Calculated properties

Task: estimate the HSE06-D3(BJ)//r2SCAN+rVV10 result for the reaction O-H* + Ir(EtCp)(cod) → O-Ir(cod)* + EtCpH (first ligand exchange; cod = 1,5-cyclooctadiene) on α-cristobalite SiO2(101) with 4.9 single silanols per nm² (1.63 nm² cell) (remark: r2SCAN+rVV10 missed its lab check on barriers; the saddle may be that of another motion).
Answer: energy barrier from a local minimum to a saddle point, largest along the path 1.57 eV and activation energy of the reverse step, largest rise from a minimum to a saddle 0.48 eV